compound & system & theory & remark & result \\
\hline
4-layer stack of WSi2N4 in AbBcBbA CaAbAaC AbBcBbA BcCaCcB stacking & anion positions in capital letters, lowest atomic plane first & r2SCAN+rVV10 & - & interlayer distance between the facing atomic planes of layers 1 and 2 from the bottom 2.997 Å; interlayer distance between the facing atomic planes of layers 2 and 3 from the bottom 2.993 Å; interlayer distance between the facing atomic planes of layers 3 and 4 from the bottom 2.997 Å \\
4L GaSe (AbbA BccB CaaC AccA stacking) & anion positions in capital letters, lowest atomic plane first & rev-vdW-DF2 & not checked against measurements; sensitive to the choice of valence shells & interlayer distance between the facing atomic planes of layers 1 and 2 from the bottom 3.214 Å; interlayer distance between the facing atomic planes of layers 2 and 3 from the bottom 3.211 Å; interlayer distance between the facing atomic planes of layers 3 and 4 from the bottom 3.255 Å \\
stack of 6 WSe2 monolayers in AbA BcB AbA CaC BcB CaC order & anion positions in capital letters, lowest atomic plane first & optB86b-vdW & not checked against measurements; sensitive to the choice of valence shells & interlayer distance between the facing atomic planes of layers 1 and 2 from the bottom 3.195 Å; interlayer distance between the facing atomic planes of layers 2 and 3 from the bottom 3.196 Å; interlayer distance between the facing atomic planes of layers 3 and 4 from the bottom 3.197 Å; interlayer distance between the facing atomic planes of layers 4 and 5 from the bottom 3.197 Å; interlayer distance between the facing atomic planes of layers 5 and 6 from the bottom 3.196 Å \\